- C₁₅H₁₅N₃O₂S [No. 2]: r2SCAN+rVV10 shifted to the HSE06 gap refractive index extrapolated to infinite wavelength 1.91, electronic dielectric constant 3.65, refractive index at 589 nm 2.03, optical birefringence (λ → ∞) 0.637, double refraction for 589 nm light 0.845, direct absorption edge (α = 1 μm⁻¹) 3.28 eV
- C₂₂H₂₄CoN₄O₈ [No. 2]: r2SCAN+rVV10 shifted to the HSE06 gap refractive index extrapolated to infinite wavelength 1.69, electronic dielectric constant 2.86, refractive index at 589 nm 1.72, optical birefringence (λ → ∞) 0.279, double refraction for 589 nm light 0.306, Abbe no. 34
- C18H26CuN4O8S2 [P-1]: r2SCAN+rVV10 shifted to the HSE06 gap refractive index extrapolated to infinite wavelength 1.71, electronic dielectric constant 2.93, refractive index at 589 nm 1.75, optical birefringence (λ → ∞) 0.262, double refraction for 589 nm light 0.301, Abbe no. 23
- PrNa₃Cl₆ [No. 146]: r2SCAN+rVV10 shifted to the HSE06 gap refractive index extrapolated to infinite wavelength 1.65, electronic dielectric constant 2.73, refractive index at 589 nm 1.67, optical birefringence (λ → ∞) 0.007, double refraction for 589 nm light 0.008, Abbe no. 41
- PbKSb [No. 186]: r2SCAN shifted to the HSE06 gap+SOC refractive index extrapolated to infinite wavelength 3.81, electronic dielectric constant 14.5, refractive index at 589 nm 3.73, optical birefringence (λ → ∞) 0.935, double refraction for 589 nm light 1.166, direct absorption edge (α = 1 μm⁻¹) 0.35 eV
- Sr2HgAs2 [Cmc21]: r2SCAN+rVV10 shifted to the HSE06 gap refractive index extrapolated to infinite wavelength 3.28, electronic dielectric constant 10.8, refractive index at 589 nm 3.70, optical birefringence (λ → ∞) 0.183, double refraction for 589 nm light 0.275, direct absorption edge (α = 1 μm⁻¹) 0.91 eV
- ZnS [No. 156]: r2SCAN shifted to the HSE06 gap refractive index extrapolated to infinite wavelength 2.28, electronic dielectric constant 5.21, refractive index at 589 nm 2.37, optical birefringence (λ → ∞) 0.003, double refraction for 589 nm light 0.003, Abbe no. 20; vs experiment: ZnS (phase not stated): electronic permittivity = 5; ZnS (wurtzite, P63mc): size of the birefringence = 0.02; ZnS (β, cubic, F-43m): refractive index = 2.368 (single crystal, at 589 nm)
- MnCo₃O₈ [No. 166]: r2SCAN+U+rVV10 shifted to the HSE06 gap refractive index extrapolated to infinite wavelength 2.77, electronic dielectric constant 7.67, refractive index at 589 nm 3.10, optical birefringence (λ → ∞) 0.658, double refraction for 589 nm light 0.823, direct absorption edge (α = 1 μm⁻¹) 2.54 eV